Simulation summary

## ZnAl2O4 spinel (space group Fd-3m)
r2SCAN results
electrons' distance to the next band at their edge: 3.43 eV
holes' least distance to the next band, among the states near their edge: 0.00 eV
hole mass in the lightest direction: 1.83 mₑ
hole mass in the heaviest direction: 1.83 mₑ
distance from the holes' edge to the other spin's: 0.00 eV
holes' distance to the next band at their edge: 0.00 eV

## ordered In0.5Ga1.5O3 (space group Cm, #8)
r2SCAN results
electrons' distance to the next band at their edge: 3.92 eV
holes' least distance to the next band, among the states near their edge: 0.22 eV
hole mass in the lightest direction: 0.66 mₑ
distance from the holes' edge to the other spin's: 0.00 eV
holes' distance to the next band at their edge: 0.48 eV

## defect chalcopyrite mercury gallium selenide
r2SCAN results
electrons' distance to the next band at their edge: 1.51 eV
holes' least distance to the next band, among the states near their edge: 0.00 eV
hole mass in the lightest direction: 0.65 mₑ
hole mass in the heaviest direction: 0.73 mₑ
distance from the holes' edge to the other spin's: 0.00 eV
holes' distance to the next band at their edge: 0.00 eV

## BiTaO4 (bismuth tantalate) (space group P-1, #2)
r2SCAN+rVV10 results
electrons' distance to the next band at their edge: 0.30 eV
holes' least distance to the next band, among the states near their edge: 0.20 eV
hole mass in the lightest direction: 0.74 mₑ
hole mass in the heaviest direction: 11.36 mₑ
distance from the holes' edge to the other spin's: 0.00 eV
holes' distance to the next band at their edge: 0.48 eV

## double perovskite SnMgLa2O6
r2SCAN+rVV10 results
electrons' distance to the next band at their edge: 0.56 eV
holes' least distance to the next band, among the states near their edge: 0.09 eV
hole mass in the lightest direction: 1.48 mₑ
hole mass in the heaviest direction: 2.64 mₑ
distance from the holes' edge to the other spin's: 0.00 eV
holes' distance to the next band at their edge: 0.23 eV

## AlIn2N3 (space group Cmc2_1, #36)
r2SCAN results
electrons' distance to the next band at their edge: 2.72 eV
holes' least distance to the next band, among the states near their edge: 0.00 eV
hole mass in the lightest direction: 1.58 mₑ
hole mass in the heaviest direction: 2.32 mₑ
distance from the holes' edge to the other spin's: 0.00 eV
holes' distance to the next band at their edge: 0.01 eV

## CuAlTeS (space group Cc)
r2SCAN+rVV10 results
electrons' distance to the next band at their edge: 0.04 eV
holes' least distance to the next band, among the states near their edge: 0.17 eV
hole mass in the lightest direction: 0.26 mₑ
hole mass in the heaviest direction: 2.18 mₑ
distance from the holes' edge to the other spin's: 0.00 eV
holes' distance to the next band at their edge: 0.26 eV

## Ag2SiF6 (silver hexafluorosilicate) (space group C2/m, #12)
r2SCAN+rVV10 results
electrons' distance to the next band at their edge: 3.89 eV
holes' least distance to the next band, among the states near their edge: 0.01 eV
hole mass in the lightest direction: 6.98 mₑ
hole mass in the heaviest direction: 20.6 mₑ
distance from the holes' edge to the other spin's: 0.00 eV
holes' distance to the next band at their edge: 0.12 eV

## GdBN2 (space group R-3c, #167)
r2SCAN+rVV10 results
electrons' distance to the next band at their edge: 0.21 eV
holes' least distance to the next band, among the states near their edge: 0.00 eV
hole mass in the lightest direction: 1.23 mₑ
hole mass in the heaviest direction: 2.28 mₑ
distance from the holes' edge to the other spin's: 0.07 eV
holes' distance to the next band at their edge: 0.14 eV

## zinc-blende silicon carbide
r2SCAN results
electrons' distance to the next band at their edge: 3.11 eV
holes' least distance to the next band, among the states near their edge: 0.00 eV
hole mass in the lightest direction: 0.65 mₑ
hole mass in the heaviest direction: 0.65 mₑ
distance from the holes' edge to the other spin's: 0.00 eV
holes' distance to the next band at their edge: 0.00 eV
observed: hole mass 0.45 m_e (3C)

## BiCd2O6As (space group Cmc2_1, #36)
r2SCAN+rVV10 results
electrons' distance to the next band at their edge: 1.73 eV
holes' least distance to the next band, among the states near their edge: 0.27 eV
hole mass in the lightest direction: 4.65 mₑ
distance from the holes' edge to the other spin's: 0.00 eV
holes' distance to the next band at their edge: 0.29 eV

## wurtzite-stannite Cu2CdGeS4 (space group Pmn21)
r2SCAN results
electrons' distance to the next band at their edge: 0.72 eV
holes' least distance to the next band, among the states near their edge: 0.00 eV
hole mass in the lightest direction: 0.54 mₑ
hole mass in the heaviest direction: 1.91 mₑ
distance from the holes' edge to the other spin's: 0.00 eV
holes' distance to the next band at their edge: 0.08 eV

## Ba2HgO2Cl2 (space group C2/m)
r2SCAN results
electrons' distance to the next band at their edge: 1.26 eV
holes' least distance to the next band, among the states near their edge: 0.00 eV
hole mass in the lightest direction: 2.10 mₑ
hole mass in the heaviest direction: 28.77 mₑ
distance from the holes' edge to the other spin's: 0.00 eV
holes' distance to the next band at their edge: 0.08 eV

## InCd2CuS4 (space group I-42m, #121)
r2SCAN results
electrons' distance to the next band at their edge: 2.15 eV
holes' least distance to the next band, among the states near their edge: 0.00 eV
hole mass in the lightest direction: 1.16 mₑ
hole mass in the heaviest direction: 1.31 mₑ
distance from the holes' edge to the other spin's: 0.00 eV
holes' distance to the next band at their edge: 0.06 eV

## NaGaO2 (space group Pna21)
r2SCAN+rVV10 results
electrons' distance to the next band at their edge: 3.76 eV
holes' least distance to the next band, among the states near their edge: 0.00 eV
hole mass in the lightest direction: 1.53 mₑ
hole mass in the heaviest direction: 6.62 mₑ
distance from the holes' edge to the other spin's: 0.00 eV
holes' distance to the next band at their edge: 0.05 eV

## SrZrO3 (space group R3m)
r2SCAN+rVV10 results
electrons' distance to the next band at their edge: 0.00 eV
holes' least distance to the next band, among the states near their edge: 0.02 eV
hole mass in the lightest direction: 1.95 mₑ
hole mass in the heaviest direction: 2.01 mₑ
distance from the holes' edge to the other spin's: 0.00 eV
holes' distance to the next band at their edge: 0.05 eV